DFT results

The (010) surface of Cu3Br2Cl (Imm2) was studied in the study of adsorption in HSE06+D4 (starting from r2SCAN+rVV10's structures), where its E_ads of CO (HSE06+D4) equals -0.80 eV.